First-principles data

Within LDA, TiTaSiGe [Pmm2] (-1% uniaxial strain along [010]) is found to have a D(E) averaged from about 0.2 eV below to about 0.2 eV above E_F of 0.532 states/eV per atom. Within PBE+D3(BJ), wurtzite indium(III) antimonide [P63mc, #186] (+1.6% biaxial strain in the (0001) plane) is found to have a softest optical mode frequency at q = 0 (negative if unstable) of 26.92 cm-1. Within PBEsol, ordered Sc0.5Al0.5BN2 [P1, #1] (P1 order with 67% unlike pairs) (remark: doubtful: the cells may differ in a second way, such as a distortion that only some of them made, so their differences needn't come from the stated change) is found to have an E_f of -1.3 eV per atom. La1 O6 Rb1 Sr1 Te1 [F-43m, #216] (at 3 GPa) was studied in PBE, where its effective mass of electrons equals 0.54 m0.